Simulation summary

According to phonons alone in r2SCAN, at 300 K, Li2PdAg2 (I4/mmm) has a mean free path of electrons at 300 K in r2SCAN of 22.7 nm.
According to phonons alone in r2SCAN, at 300 K, NdAu2Al2 (P4/nmm) has a mean free path of electrons at 300 K in r2SCAN of 6.6 nm.
At the phonons alone in r2SCAN, at 300 K level, SnHgEr (P6<sub>3</sub>/mmc) shows a mean free path of electrons at 300 K in r2SCAN of 17.0 nm.
At the phonons alone in r2SCAN, at 300 K level, Be<sub>3</sub>NiCo (I4mm) shows a mean free path of electrons at 300 K in r2SCAN of 19.7 nm.
According to phonons alone in r2SCAN, at 300 K, DyCuAl (P-62m) has a mean free path of electrons at 300 K in r2SCAN of 4.7 nm.
At the phonons alone in r2SCAN, at 300 K level, Al<sub>3</sub>Ni<sub>2</sub>Tb (P6/mmm) shows a mean free path of electrons at 300 K in r2SCAN of 14.4 nm.
At the phonons alone in r2SCAN, at 300 K level, Li<sub>4</sub>C<sub>4</sub>Bi (R-3m) shows a mean free path of electrons at 300 K in r2SCAN of 17.0 nm.
At the phonons alone in r2SCAN, at 300 K level, Na5Ca2N (P-3m1) shows a mean free path of electrons at 300 K in r2SCAN of 33.7 nm.